Simulation summary

Within HSE06, cubic BC4CuN4 [P-43m] (-4.5% uniaxial strain along [001], other dimensions held) (remark: without LO-TO splitting) is found to have a top zone-centre optical mode of 2399 cm^-1.